rh-In₂O₃, (0001)-oriented surface, 9.7 Å film / DFT (PBEsol) / surface energy per unit area: 1.21 J/m2
monoclinic ZrO2 (P21/c), (001) surface, 8.0 Å film / DFT (PBE) / surface energy per unit area: 1.13 J/m2 [measured: ZrO2 (monoclinic, P21/c): mean surface energy 2.9 J/m² (surface enthalpy, hydrated surface, averaged over facets, calorimetry on nanoparticles)]
FeCo₂Ni₃ (C2/m), (100)-oriented surface, 8.0 Å film / PET-OMat-S (machine-learned potential) / surface energy per unit area: 2.04 J/m2
Mn₃Ir (P6₃/mmc), (10-10)-oriented surface, 8.8 Å film / PET-OMat-S (machine-learned potential) / surface energy per unit area: 2.73 J/m2